Computed values

HSE gives RuFeSr<sub>2</sub>O<sub>6</sub> in Fm-3m a volume per atom of 12 Å3/atom. BEEF-vdW gives Sn<sub>2</sub>ZrHfS<sub>8</sub> in P2/m (1:1 superlattice) a median of the energy distribution of optical transitions of 4.456 eV.